Q: What does HSE06 (partly with r2SCAN force constants) + T-matrix give for Cr_{Si} in c-elemental silicon (neutral, 2 unpaired electrons) (remark: not checked against measurements; leaves out scattering by the defect's spin or reorientation; from a small supercell, whose images affect the defect strongly)?
A: The ν_res for phonon scattering is 2.6 THz.

Q: What does r2SCAN + T-matrix give for Mo_{C} in 4H-carborundum (4H polytype, hexagonal (h) C site, neutral, Mo relaxed off the site, like an interstitial beside a vacancy) (remark: not checked against measurements)?
A: The ν_res for phonon scattering is 5.1 THz.

Task: estimate the r2SCAN + T-matrix result for Br on C's site in C (Fd-3m) (charge +1) (remark: not checked against measurements).
Answer: ν_res for phonon scattering 7.6 THz